First-principles data

The Se vacancy in SnP<sub>2</sub>Se<sub>6</sub> [No. 146] was studied in r2SCAN+rVV10, against HSE06's band edges, where its E<sub>A</sub> − E<sub>V</sub> equals 1.26 eV and its ionisation energy of the defect's deepest level with respect to the closer band edge equals 0.09 eV.